Calculated properties

amorphous Al2O3 with 7.2 F per nm², C atom (bonded to 3 H and Al; one of 2 alike) of intact adsorbed AlMe3, coverage 0.90 per nm² by r²SCAN+rVV10 (remark: one small patch, and a learned potential made the glass; the surface is metastable, as it has a lower form; partly dissociated, with a bond stretched by over 18%; at best metastable, as a reacted form is lower; a bond of the surface opens) => C–H bond length 1.09 angstrom, C–Al bond length 1.93 angstrom, perpendicular height above the outermost heavy atom of the adsorbate-free substrate 1.6 angstrom
gas-phase ion-pair formation e⁻ + Hf(NMe2)(OEt) → Hf(NMe2)⁺ + OEt⁻ + e⁻ by ωB97M-V//ωB97X-D3(BJ) (remark: not checked against measurements) => thermochemical threshold Eth(0 K) 9.43 eV
a-GaZnO (Ga:Zn = 5:1), Ga atom (with a share of the trapped electrons; neighbours O at 1.90, 1.91 and 2.09 Å; nearest metal Ga at 2.54 Å; 1.79 Å from the defect) at an O vacancy holding one H (charge -1; as H on metal; the missing O was bonded to 2 Ga and 1 Zn; nearest metals Ga at 1.2 Å, Ga at 1.8 Å, Zn at 2.5 Å, Ga at 3.3 Å and Ga at 3.3 Å) by DFT (r2SCAN) (remark: a learned potential made the glass; metals trap two of the electrons, and in HSE06 such forms are almost never as stable as charge +1) => additional s electron count in the atom's sphere compared with its defect-free value 0.16
WS2 (2H polytype, P63/mmc) containing 5.7×10²⁰ Ta atoms per cm³ on 3.12% of its W lattice sites, bulk layered material, ordered neutral dopants, lattice constants fixed at pristine r2SCAN+rVV10 values, SOC neglected by r²SCAN on r²SCAN+rVV10 geometries (remark: not checked against measurements) => ratio of doped to pristine band group velocity at the Fermi level, with supercell folding corrected for 0.98, unfolded-band spectral weight at kF 84 %, site-projected band weight on Ta (Fermi surface) 5.3 %, band weight on replaced host atom (undoped, at FS) 2.1 %
InGaZnO4 in a low-density amorphous state at 5.24 g/cm³, O atom (bonded to 1 In, 1 Ga and 1 Zn; 3.31 Å from the defect) at an O vacancy (charge 0; the missing O was bonded to 1 In, 1 Ga and 2 Zn; nearest metals Ga at 1.5 Å, In at 1.9 Å, Zn at 2.4 Å, Zn at 2.5 Å and Zn at 3.6 Å) by DFT (r2SCAN) (remark: such values missed their lab check; a learned potential made the glass) => ¹⁷O QCC (C_Q) 4.19 MHz, electric field gradient asymmetry parameter 0.41
gaseous ZnCl(SMe) by PBE0-D3(BJ) => Zn-Cl bond length (central atom to ligand) 2.082 angstrom, Zn-S bond length (central atom to ligand) 2.133 angstrom, IAO atomic charge at the Zn centre 1.25 e, atoms-in-molecules (AIM) charge of the central Zn atom 0.96 e
reaction Ir(acac)(CO)* → Ir(CO)* + acac* on Al/Ir-terminated IrAl(110), acac: acetylacetonate by optB88-vdW//rev-vdW-DF2 (remark: the same calculation in rev-vdW-DF2 missed its lab check; the barrier may be far too high, as the path may not begin at the reactant's lowest pose) => activation energy from the adsorbed reactant 0.71 eV
a free-standing (001) film of 6 cation layers cut from polar orthorhombic (Pca21) ZrO2, polar axis c, with 1 × (NH2⁻ added on the positive face and H⁺ added on the negative face) per 27 Å² cell by r²SCAN+rVV10 (remark: not checked against measurements) => diagonal component of the surface stress tensor along the 5.06 Å cell edge (tension positive) 1.67 N/m, surface stress τ transverse to the 5.06 Å unit-cell edge (τ > 0 tensile) -0.76 N/m, surface shear stress magnitude along the 5.06 Å cell vector 2.22 N/m
the 180° domain wall on (010) in polar orthorhombic (Pca21) HfO2, with the tetragonal pattern reversed and the polar layers in register, which is locally Pbca, at -2% biaxial strain across the polar axis by r²SCAN+rVV10 => average bond length of Hf in the domain interior 2.125 angstrom, avg. Hf bond length, DW region 2.124 angstrom, ⟨d(Hf)⟩, saddle point of wall motion 2.113 angstrom
bixbyite In2O3, As replacing O, off-centre As configuration with q = +1, phonon–electron scattering omitted by r²SCAN + T-matrix and Boltzmann transport (remark: this method missed its lab check on dopants that give free carriers; the defect's scattering is probably a little low) => critical defect concentration for a 10% drop in κL at 300 K 2.1e+19 cm^-3, critical defect concentration for a 50% drop in κL at 300 K 4.1e+20 cm^-3
the gas-phase dissociative electron attachment e⁻ + YBr3 → YBr2 + Br⁻ by CCSD(T)//ωB97X-D3(BJ) (remark: not checked against measurements) => thermochemical threshold Eth(0 K) 1.39 eV
B2 AuCd (Pm-3m) by TASK (remark: not checked against measurements; the lattice has imaginary phonons at 295 K in one or more functionals) => ballistic-limit conductance per cross-sectional area, current crossing the (001) plane 0.809 ×10¹⁵ S/m², ballistic-limit conductance per cross-sectional area, current crossing the (110) plane 0.795 ×10¹⁵ S/m², ballistic-limit conductance per cross-sectional area, current crossing the (111) plane 0.825 ×10¹⁵ S/m², mean ballistic G/A, averaged over all planes 0.805 ×10¹⁵ S/m²
Fe(C3H4N2)2(H2O)4³⁺ (aq), octahedral, sextet, ligand bound by 2 ring N, protonated at ring N ×2; ligand, in any protonation state: imidazole by B3LYP-D4/C-PCM with 12 explicit outer waters => average distance between Fe and the coordinating ring N of the ligand 2.084 angstrom, average iron–water bond length 2.049 angstrom, hydrogen-bond number NHB (donor: solute, acceptor: outer waters) 9, number of hydrogen bonds accepted from outer-sphere water molecules 1
low-cristobalite SiO2(101) carrying 4.9 single (non-geminal) silanols per nm², reaction O-H* + RuO4 → O-RuO3(OH)*, lateral cell area: 1.63 nm² by r²SCAN+rVV10 => dTS(H–O) of the bond formed in the reaction 1.10 angstrom, dTS(Ru–O) of the bond formed in the reaction 2.28 angstrom, O–H separation at the saddle point for the bond that breaks 1.36 angstrom, lower limit of the transition-state imaginary frequency 820 1/cm, ZPE correction to the transition-state energy, relative to the separated reactants -0.08 eV
pristine Ru(0001), reaction HfCp2Cl2 → C10H9Cl2Hf* + H* (by C-H scission; HfCp2Cl2 = dichlorobis(cyclopentadienyl)hafnium) at a full inhibitor layer of bis(dimethylamino)dimethylsilane (bound by SiMe2(NMe2)2 → SiC6H17N2* + ½ H2; 1.9 per nm²), lateral cell area: 1.57 nm² by optB88-vdW//r²SCAN+rVV10 (remark: not checked against measurements; the inhibitors move aside, over an unknown barrier) => ΔE_rxn (separated reactants → adsorbed products) 0.15 eV
bare Cu(111), reaction Ru(tmm)(CO)3 → Ru(CO)3* + tmm* (Ru(tmm)(CO)3 = tricarbonyl(trimethylenemethane)ruthenium) at a full inhibitor layer of butylphosphonic acid (bound by BuPO3H2 → PC4H10O3* + ½ H2; 5.4 per nm²), 1.48 nm² cell, gas at 10 Pa by transition-state theory on optB88-vdW//r²SCAN+rVV10 (remark: not checked against measurements; a surface atom is drawn up, over an unknown barrier; from a constrained structure, not a true saddle; its electronic state is in doubt; with estimated vibrations) => Arrhenius activation energy of the reaction from the adsorbed state at 250 °C 2.95 eV, common logarithm of the forward reaction rate coefficient (per second, from the adsorbed state) at 250 °C -15.1, log10 of the reaction probability at 250 °C -29.0